Computed values

With PBE, we obtain for rhombohedral Pb₃S₂Se₃Sn₂ (No. 166) (+3% biaxial strain in the (10-10) plane) a strain perpendicular to the (101̄0) plane of -2.560 %. With PBEsol, we obtain for rhombohedral ordered Mg₀.₄Zn₀.₆O (No. 160) (-3% biaxial strain in the (10-10) plane) a strain perpendicular to the (101̄0) plane of 3.227 %. With PBE, we obtain for Hf2Zr2C3N (R-3m) (+0.8% biaxial strain in the (10-10) plane) a strain perpendicular to the (101̄0) plane of -0.393 %. With PBEsol, we obtain for rhombohedral Mg₆O₇Zn (No. 166) (-1.5% biaxial strain in the (10-10) plane) a strain perpendicular to the (101̄0) plane of 0.786 %.